According to HISS, monoclinic Sn6Ru5Mn in C2/m has a computed band gap of 0.00 eV.
At the HSE level, tetragonal ZrSiS4 in I4_1/amd shows a computed band gap of 2.52 eV.
At the r²SCAN level, CaIrSn2 in Cmcm shows a computed band gap of 0.00 eV.
At the HSE level, monoclinic InAlPSb in Pm shows a computed band gap of 0.82 eV.
At the GGA-PBEsol level, orthorhombic VInO4 (pressurized to 10 GPa) shows a computed band gap of 2.90 eV.
At the HSE level, monoclinic HgLi2SiSe3Te in Cm shows a computed band gap of 1.83 eV.
At the GW (G0W0@r2SCAN) level, monoclinic AlGa4In3As8 in Pm shows a computed band gap of 0.75 eV.
At the GGA-PBEsol level, monoclinic In4BAs3Sb2 in Cm (+1% isotropic strain within the (001) plane) shows a computed band gap of 0.00 eV.
According to DD-RSH-CAM, CO2 phase I (pressurized to 3 GPa) has a computed band gap of 12.45 eV.
According to HSE06+D3(BJ), monoclinic C10H6B2F4N4 in C2/m has a computed band gap of 4.98 eV.
According to HSE, orthorhombic Ga3Y5N8 in C222 has a computed band gap of 2.19 eV.
At the r2SCANh level, trigonal Zn3Be3S4Te2 in P3m1 ((0001)-plane biaxial strain: +1.5%, cell clamped out of plane) shows a computed band gap of 2.37 eV.
According to HSE06+D3(BJ), rhombohedral Bi2Sr3Se6 in R-3m (+2.4% [1-100] uniaxial strain) has a computed band gap of 1.18 eV.
According to HISS, tetragonal Fe2YC2 in I4/mmm (with the lattice vectors of LaFe2C2) has a computed band gap of 0.00 eV.
According to HISS, tetragonal PtPb4Se2Te3 in I4mm has a computed band gap of 0.00 eV.
According to HSE, trigonal ZnCdMg2S4 in P3m1 (+1.2% isotropic strain within the (0001) plane) has a computed band gap of 3.05 eV.